Computed values

| formula | space group | case | theory | remark | result |
|---|---|---|---|---|---|
| GaPbAg2La4 | #166 | - | MACE-MPA-0 (machine-learned potential) | - | average volume per atom 28.8 Å³/atom |
| Ti3Ta2ZrGe2Si | #38 | - | DFT-PBEsol | - | reflectance at 589 nm 56.83 %; real part of the complex refractive index at 589 nm 2.714; real part of the complex refractive index at 193 nm 2.095; extinction coefficient k at 193 nm 2.215 |
| CdMgSe2 | #156 | in the unit cell of MgZnSe2 | DFT-PBEsol | - | mean nearest-neighbour distance 2.491 angstrom; ⟨d⟩ from the Cd site to its 4 NNs 2.543 angstrom |
| AgAuGa2Se4 | I-4 | +1.5% uniaxial strain along [100] | rSCAN | - | calculated band gap 0.19 eV |
| Fe2Si | P-3m1 | +1.6% uniaxial strain along [0001] | DFT (LDA) | - | magnetic moment 0.64 μ_B/atom |
| Ir4ScMg | #216 | - | DFT-PBEsol | - | average volume per atom 16.3 Å³/atom |
| Li7SbO6 | #146 | - | DFT (r2SCAN) | - | electron effective mass 0.69 m₀ |
| In5N3As2 | I4/mmm | - | DFT-PBEsol | - | D(E) averaged from about 0.2 eV below to about 0.2 eV above E_F 0.408 states/eV per atom |
| NiPtCoSi3 | #25 | +1% biaxial (100) strain at constant perpendicular cell length | DFT (r2SCAN) | - | mean nearest-neighbour distance 2.334 angstrom; smallest first-neighbour distance of nickel 2.287 angstrom; longest Ni bond length in the first coordination shell 2.531 angstrom |
| ScSb2O4Cl | #123 | - | WC | - | calculated minimum vertical band gap 1.420 eV |
| MgRaPH | #156 | - | DFT-PBEsol | - | lowest optical phonon frequency at Γ (imaginary shown as negative) 124.6 cm⁻¹ |
| GaCr3N | #63 | in the unit cell of Ti3GaN | DFT-PBEsol | doubtful | D(E) averaged from about 0.2 eV below to about 0.2 eV above E_F 0.800 states/eV per atom; DOS spin polarization near E_F -9.50 %; maximum local spin moment 2.075 Bohr magnetons |
| Cd4SnS3Se2 | #160 | - | DFT-PBEsol | - | electron effective mass 0.17 m₀ |
| Ca2Ir4InSi3 | P-4m2 | - | TPSS | doubtful: it includes the strain energy of another functional's geometry | enthalpy of formation -0.68 eV/atom |
| Al3Ru2 | #139 | pressure: 5 GPa | hybrid DFT (HSE06) | - | D(E) averaged from about 0.2 eV below to about 0.2 eV above E_F 0.182 states/eV per atom |
| RuMo5 | #123 | - | BEEF-vdW | doubtful: it includes the strain energy of another functional's geometry | enthalpy of formation 0.10 eV/atom |